We ran DFT (LDA) on Al4 S1 Se2 Te1 in P3m1 (remark: doubtful: it includes the strain energy of another functional's geometry) and found that its formation enthalpy is -0.6 eV atom⁻¹. We ran SevenNet-l3i5 (machine-learned potential) on InLiO in P4/mmm (-2.25% biaxial strain in the (001) plane) (remark: without LO-TO splitting) and found that its highest optical phonon frequency at Γ is 473 cm^-1. We ran DFT-PBEsol on Co1 Pd1 in Pmm2 (spins ferromagnetic) and found that its a-axis length is 2.640 Å, its unit-cell parameter b is 4.241 Å, its lattice parameter c is 9.063 Å, its ρ_calc is 10.82 g/cm^3 and its average nearest-neighbour interatomic distance is 2.553 Å. When C1 Co4 Tm1 in P6/mmm is calculated with DFT-PBE, the a-axis length is 4.965 Å and the lattice parameter c is 6.666 Å. When Br1 I1 Ni1 in R3m (+3% biaxial strain in the (0001) plane) is calculated with DFT-PBE, the computed VBM–CBM gap is 0.7 eV. We ran rigid-ion Morse (force field) on ordered Mg₀.₅Zn₀.₅O in P3m1 (+1% biaxial strain in the (0001) plane) and found that its average volume per atom is 12 Å^3/atom. We ran r²SCAN+rVV10 on Hg2 Pb2 S3 Se1 in R3m and found that its effective mass of electrons is 0.21 m₀. When Al1 B6 P7 in R3m is calculated with GFN1-xTB (tight binding), the average volume per atom is 13 Å^3/atom. We ran DFT-PBE on La1 Na1 O1 S1 in P4/nmm and found that its effective mass of electrons is 0.38 m₀. When Mg4 O7 Zn3 in R3̄m (+2.25% uniaxial strain along [0001], other dimensions held) is calculated with MACE-MPA-0 (machine-learned potential), the strain energy Es is 4.670 meV atom⁻¹ and the tension-positive uniaxial stress is 6.651 GPa. When Li7 O6 Ta1 in R3 (+1.5% uniaxial strain along [1-100]) is calculated with PET-OMat-S (machine-learned potential), the strain energy Es is 0.808 meV atom⁻¹ and the tension-positive uniaxial stress is 1.795 GPa. We ran PET-OMat-S (machine-learned potential) on a nanosheet of Se1 Te1 W1 (+2% biaxial strain in its plane) (remark: without LO-TO splitting) and found that its highest optical phonon frequency at Γ is 267 cm^-1.